Simulation summary

| crystal | case | functional | remark | anharmonic wavenumber (Morse estimate) [cm-1] |
|---|---|---|---|---|
| α-cristobalite SiO2(101) surface with 4.9 single silanol groups per nm² | band of the O-H stretch of weakly hydrogen-bonded OH bonded to La and Si (mixed with the O-H stretch of weakly hydrogen-bonded OH bonded to Si; one mode per cell) at the reacting site after the step La-O-H* + Hf(NMe2)4 → La-O-Hf(NMe2)3* + HNMe2 (earlier: LaCp3 binds at O-H and loses Cp as CpH, then H2O replaces the grafted group's Cp with OH, releasing CpH (twice)), slab model with a cell area of 1.6 nm² | r²SCAN+rVV10 | such values missed their lab check in r2SCAN+rVV10; other bonds also changed, which the equation doesn't show; the product may have lower forms; rough for a hydrogen-bonded group | 3476 |
| β-Si3N4(0001) surface terminated with 6.0 NH2 and 6.0 NH per nm² | band of the antisymmetric N-H stretch of hydrogen-bonded NH2 bonded to Hf and Si (one mode per cell) at the reacting site before the step N-H* + N-HfCl3* → (N)2HfCl2* + HCl (earlier: HfCl4 binds at N-H and loses Cl as HCl), slab model with a cell area of 1.5 nm² | r²SCAN+rVV10 | such values missed their lab check in r2SCAN+rVV10; rough for a hydrogen-bonded group | 3301 |